dielectric-dependent range-separated hybrid r²SCAN gives an adatom of Ti on free-standing monolayer 2H-WSe2 a most stable charge with Fermi level in mid gap of 1 e, a highest stable charge of 2 e and a lowest stable charge of 0.00 e.
HSE06 predicts that an adatom of N on free-standing monolayer 2H-WS2 has a most stable charge with Fermi level in mid gap of 0.00 e, a highest stable charge of 1 e and a lowest stable charge of -1 e.
r²SCAN+rVV10 predicts that 4% biaxially tensile-strained free-standing ML 2H-MoS2 containing one N_S defect has a most stable charge with Fermi level in mid gap of 0.00 e.
HSE06 gives substrate-free 1L 2H-MoSe2 with one Na adatom a most stable charge with Fermi level in mid gap of 1 e, a highest stable charge of 1 e and a lowest stable charge of 0.00 e.